{"formula": "a free-standing (-111) film of 6 cation layers cut from monoclinic (P21/c) Hf0.5Zr0.5O2", "case": "Hf and Zr in alternate planes, bare, doped with 1 Mg for Hf and 1 O vacancy per 44 Å² cell, dopants in the second cation layer", "xc": "r2SCAN+rVV10", "remark": "this method missed its lab check; includes a move of the O vacancy to the surface", "dopant segregation energy referenced to the mid-film site, negative when segregation is favored [eV per Mg]": -0.729}
{"formula": "AlN(0001), with three F for every four top Al atoms", "case": "C atom (bonded to H, N and C; C-N 1.35 Å, C-C 1.37 Å) of intact adsorbed pyridine, coverage 1.00 per nm²", "xc": "PBEsol ΔSCF on r2SCAN+rVV10 geometries", "remark": "not checked against measurements; the slab has an unscreened polarization field; a bond of the surface opens", "C 1s XPS binding-energy shift relative to C bonded to H, N and C in gaseous C5H5N [eV]": 0.47}
{"formula": "C2H4 on pristine rutile-type TiO2(110)", "case": "not dissociated, surface concentration 0.87E14 cm-2", "xc": "r2SCAN+rVV10", "E_def,surf [eV]": 0.09, "deformation energy of the adsorbate [eV]": 0.01, "interaction energy of adsorbate and substrate frozen in their adsorbed geometries [eV]": -0.72, "dispersion component of the adsorption energy from the nonlocal correlation functional [eV]": -0.23, "adsorption ΔZPE [eV]": 0.06, "highest harmonic ν̃ of the adsorbate [cm^-1]": 3228}
{"formula": "In-doped wurtzite CdS (P6₃mc) with In on 1.39% of the Cd sites (2.8×10²⁰ cm⁻³)", "case": "neutral dopant repeated periodically, cell clamped at the dopant-free r2SCAN+rVV10 lattice, SO coupling ignored", "xc": "LAK on r2SCAN geometries", "remark": "not checked against measurements", "energy shift upon doping of the lowest component of the split valence band maximum [eV]": -0.246, "share of the valence-band-edge spectral weight in the lowest split level [%]": 8, "energy shift upon doping of the second-lowest component of the split valence band maximum [eV]": -0.001, "weight of the second-lowest split VBM level in the spectral function [%]": 90}
{"formula": "clean Rh(111)", "case": "band of the antisymmetric Ti-Cl stretch of Cl bonded to Rh and Ti (one mode per cell) at the reacting site before the step TiCl3* → TiCl2* + Cl* (earlier: TiCl4 dissociates at its bond to Cl), in-plane cell area of 1.0 nm²", "xc": "rev-vdW-DF2", "remark": "such values missed their lab check in r2SCAN+rVV10", "harm. freq. [cm^-1]": 360}
{"formula": "InMe3 adsorbed on hydroxylated tetragonal SrTiO3(001), SrO-ended, with 3.3 OH that bridge two Sr and 3.3 lattice OH per nm²", "case": "not dissociated, surface concentration 0.83E14 cm-2", "xc": "r2SCAN+rVV10", "remark": "the real surface's reconstruction is left out; the surface is metastable, as it has a lower form; a bond of the surface opens", "length of the shortest adsorbate-to-surface C-Sr bond [angstrom]": 2.93, "length of the shortest adsorbate-to-surface In-O bond [angstrom]": 2.19, "largest change in indium-carbon bond length on adsorption [angstrom]": 0.045}
{"formula": "Al3Sc", "sg": "No. 221", "case": "Sb diffusing by the vacancy mechanism, substituting for Al, as a complex with a vacant Al site", "xc": "r2SCAN meta-GGA", "remark": "not checked against measurements", "E_b(solute–vacancy), with E_b > 0 for attraction [eV]": 0.51}
{"formula": "non-crystalline SiOₓ of composition x = 1.75 (Si40O70 cell)", "case": "reaction Si-Si + NH3 → Si-NH2 + H-Si of one molecule with one Si-Si bond, representative site, bond length 2.35 Å, first shell of attacked Si: 3 O + 1 Si, first shell of leaving Si: 3 O + 1 Si at 102°, 103°, 132° to the bond", "xc": "r2SCAN+rVV10", "remark": "this method missed its lab check on reaction energies; the glass is a bond-switching model; other bonds change too", "net reaction energy E_rxn (reference: molecule in vacuum and empty glass matrix, negative values favorable) [eV]": 0.03}
{"formula": "bare Al(111)", "case": "Mo atom (bonded to 5 Cl, and to Al of the surface) of intact adsorbed MoCl5, coverage 0.91 per nm²", "xc": "r2SCAN on r2SCAN+rVV10 geometries", "remark": "may be in another magnetic state", "atoms-in-molecules (AIM) charge on Mo in the ground state [e]": 1.30, "Q_Bader of Mo (final state, incl. core-hole charge) [e]": 0.98, "site-resolved Mo spin moment in the electronic ground state [μ_B]": -0.01, "μ_spin(Mo) with the core hole [μ_B]": 1.62, "Bader electrons gained by the adsorbate upon core-hole creation (overestimates the charge transfer)": 1.15}
{"formula": "θ-Al2O3", "case": "defect pair of N at the O position and an Al vacancy, charge -1, spin 1/2, on the Al site with 4 O at a mean 1.77 Å and the O site with 3 Al at a mean 1.79 Å, about C1 symmetry, nucleus: Al with 5 O at 1.79 to 2.06 Å, part of the defect, 4.82 Å from the atom with the most spin", "xc": "PBEsol on HSE06 geometries", "remark": "this charge is never the stable one", "aluminum-27 nuclear quadrupole coupling eQV_zz/h [MHz]": -13.0, "spin-up minus spin-down electron count in the atom's Voronoi cell [electrons]": 0.000}
{"formula": "the reaction HCHO* → CH2* + O* on Ru(0001) precovered with 5.9 CH3 per nm²", "case": "1.02 nm² cell", "xc": "harmonic transition-state theory on optB88-vdW//rev-vdW-DF2", "remark": "the same calculation in rev-vdW-DF2 missed its lab check on clean surfaces' barriers; any barrier to entering the layer is left out", "log10 of the reactive uptake coefficient at 300 °C, excluding site blocking by the layer": -0.2}
{"formula": "amorphous In-Ga oxide (In:Ga = 1:2)", "case": "Ga atom (bonded to 5 O at 1.87 to 2.34 Å), defect-free, quenched sample 5", "xc": "LAK on r2SCAN geometries", "remark": "such values missed their lab check; a learned potential made the glass", "⁷¹Ga QCC (C_Q) [MHz]": -13.4}
{"formula": "aqueous conversion of [Hf(C5H9NO2)(OH)4(H2O)] (octahedral, singlet, ligand bound by 1 carboxyl O, protonated at amine N) to [Hf(C5H8NO2)(OH)3(H2O)] (octahedral, singlet, ligand bound by 1 amine N and 1 carboxyl O)", "case": "balanced by liquid water; ligand, in any protonation state: L-prolinate", "xc": "LC-ωPBE-D3(BJ)/SMD//B3LYP-D4 with no outer waters", "remark": "not checked against measurements", "change in standard Gibbs free energy at 25 °C [kJ/mol]": -16.3}
{"formula": "amorphous InZnO_x (In/Zn = 1/5)", "case": "O atom (bonded to 4 Zn at 1.93 to 2.10 Å), defect-free, melt-quenched sample 6", "xc": "r2SCAN with semicore states", "remark": "such values missed their lab check; a learned potential made the glass", "¹⁷O quadrupole coupling C_Q (eQV_zz/h) [MHz]": -2.51}
{"formula": "hydroxyl-terminated monoclinic HfO2(-111) with 2.3 terminal and 2.3 bridged OH per nm²", "case": "band of the O-H stretch of OH bonded to Hf (one mode per cell) at the reacting site before the step O-H* + ZnEt2 → O-ZnEt* + C2H6, in-plane cell area of 1.3 nm²", "xc": "GGA-PBEsol", "remark": "not checked against measurements", "infrared band strength per cell for out-of-plane polarisation [km/mol]": 10}
{"formula": "zinc-blende ZnS", "sg": "F-43m", "case": "vacancy of S, net spin 0 μB at charge 0 and 1 μB at charge -1", "xc": "r2SCAN meta-GGA", "remark": "from an extrapolated curve; such values missed their lab check", "Franck–Condon relaxation energy in charge state -1 after a vertical transition from charge state 0 [eV]": 0.74, "dimensionless Huang–Rhys coupling constant S for the defect relaxing in charge state -1 from its charge 0 geometry": 45}
{"formula": "TaN(100) (cubic, clean, distorted)", "case": "Si atom (in C3H9Si; bonded to 3 C, and to N of the surface) of reacted SiMe3(OMe) (split into C3H9Si (on N) and CH3O (on Ta)), θ = 0.65 nm⁻²", "xc": "RPBE ΔSCF on r2SCAN+rVV10 geometries", "remark": "not checked against measurements; the thin slab distorts; the surface is metastable, as it has a lower form; the slab is probably too thin, so it may be 0.4 eV off; other products may be lower", "core-level Si 2p3/2 binding-energy shift (relative to Si bonded to O and 3 C in gaseous SiMe3(OMe), after adding the adsorbate-free surface's work function) [eV]": -1.71}
{"formula": "decomposition of adsorbed Ru(CH3CH(CH2)CH3)Cl(CO)3 to adsorbed RuCl(CO)3 and CH3CH(CH2)CH3 species on the Al/Ru-terminated (110) surface of RuAl", "xc": "harmonic transition-state theory on r2SCAN+rVV10//rev-vdW-DF2", "remark": "the same calculation in rev-vdW-DF2 missed its lab check on barriers; a ligand is bound by another atom than usual; only an estimate, as no saddle converged; the slab's lower magnetic state isn't used", "log₁₀ of the forward rate constant k_f (s⁻¹) at 200 °C": -6.3, "log₁₀ of the forward rate constant k_f (s⁻¹) at 300 °C": -2.9, "log₁₀ of the forward rate constant k_f (s⁻¹) at 400 °C": -0.6}
{"formula": "bare Mo(110)", "case": "band of the umbrella of CH3 bonded to three Mo (mixed with the antisymmetric deformation of CH3 bonded to three Mo; one mode per cell) at the reacting site after the step GaMe3 → GaMe2* + Me*, 1.1 nm² cell", "xc": "rev-vdW-DF2", "remark": "not checked against measurements; the product may have lower forms", "infrared band strength per cell for out-of-plane polarisation [km/mol]": 8.7}
{"formula": "amorphous multicomponent oxide with In, Ga and Zn cations in a mole ratio of 2:1:3", "case": "O atom (bonded to 1 In and 3 Zn at 1.90 to 2.19 Å), defect-free, melt-quenched sample 5", "xc": "r2SCAN with semicore states", "remark": "such values missed their lab check; a learned potential made the glass", "¹⁷O quadrupole coupling C_Q (eQV_zz/h) [MHz]": 3.74}
{"formula": "amorphous InZnO_x (In/Zn = 1/2)", "case": "Zn atom (with a share of the trapped electrons; neighbours O at 1.97, 2.01 and 2.43 Å; nearest metal Zn at 2.43 Å; 1.48 Å from the defect) at an O vacancy (charge 0; the missing O was bonded to 1 In and 3 Zn; nearest metals Zn at 1.5 Å, Zn at 1.7 Å, Zn at 1.8 Å, In at 2.8 Å and In at 2.9 Å)", "xc": "r2SCAN meta-GGA", "remark": "a learned potential made the glass", "additional s electron count in the atom's sphere compared with its defect-free value": 0.12}
{"formula": "the reaction Si3H8* → SiH3SiH2* + SiH3* on Si-terminated PtSi(011) (axes b < a < c) precovered with 5.1 F per nm²", "case": "1.58 nm² cell", "xc": "r2SCAN+rVV10//rev-vdW-DF2", "remark": "the same calculation in rev-vdW-DF2 missed its lab check on clean surfaces' barriers; it may split as it lands; the barrier may be too high, as the path starts above the reactants' lowest state; the surface itself rearranges; the layer rearranges into a higher form than its reference, and a lower one may exist", "activation energy from the adsorbed reactant [eV]": 3.78}
{"formula": "AlAs", "sg": "F-43m", "case": "in hydrostatic tension", "xc": "GGA-PBEsol", "remark": "not checked against measurements", "σ_ideal in hydrostatic tension (true stress, first peak) [GPa]": 11.8, "mean linear engineering strain corresponding to the ideal strength [%]": 16}
{"formula": "hydroxylated (0001) surface of α-quartz SiO2 with 9.7 geminal silanol groups nm⁻²", "case": "etch step (*O)2SiF2 + HF(g) + H2O(g) → (*O)SiF3 + *OH + H2O(g) (HF breaking the Si-O back bond, with H2O as the proton's relay), surface area of 1.44 nm² per cell", "xc": "RPBE//r2SCAN+rVV10", "remark": "r2SCAN+rVV10 missed its lab check on barriers; a higher saddle may lie on the way; a lower path may exist; the saddle covers only a later part of the step; the saddle covers only part of the step", "reverse reaction barrier with the products still adsorbed [eV]": 0.76}